Simulation summary

A Zn atom (bonded to 4 O; 2.82 Å from the defect) at interstitial H (charge -1; as a hydroxyl; nearest metals Zn at 2.5 Å, Ga at 2.7 Å, Ga at 2.8 Å, Zn at 2.8 Å and In at 2.9 Å) in amorphous InGaZnO₄ cooled from the melt at 3 K/ps was studied in r2SCAN (remark: such values missed their lab check; a learned potential made the glass; metals trap two of the electrons, and in HSE06 such forms are almost never as stable as charge +1), where its nuclear quadrupole coupling constant C_Q of ⁶⁷Zn equals -29.8 MHz and its quadrupole asymmetry parameter η equals 0.45.